Calculated properties

intermetallic RhCo$_5$Ni$_4$ (No. 1) by PBEsol → density of states within about 0.4 eV of the Fermi level 1.225 states/eV per atom, spin polarisation near the Fermi level -50.27 %, largest spin moment on one atom 1.737 μB
Cu3AsS4 (P-43m), neutral As-on-S antisite, 32-atom cell by vdW-DF2 → density of states within about 0.4 eV of the Fermi level 0.397 states/eV per atom